Calculated properties

- Na3Ce2C4O12F [P6_3/mmc, No. 194]: r2SCAN+U net magnetization 0.09 μ_B/atom